DFT (PBEsol) predicts that the band of the torsion of OH bonded to Si (2 modes per cell) at the reacting site before the step Zr-O-H* + HfCl4 → Zr-O-HfCl3* + HCl (earlier: ZrCl4 binds at O-H and loses Cl as HCl, then H2O replaces the grafted group's Cl with OH, releasing HCl (three times)) on α-cristobalite SiO<sub>2</sub>(101) slab bearing 4.9 single silanols (≡Si-OH) per square nanometer of surface (1.6 nm² surface cell) (remark: not checked against measurements; rough, from few k-points) has an infrared intensity (per cell, summed over both in-plane directions) of 230 km/mol.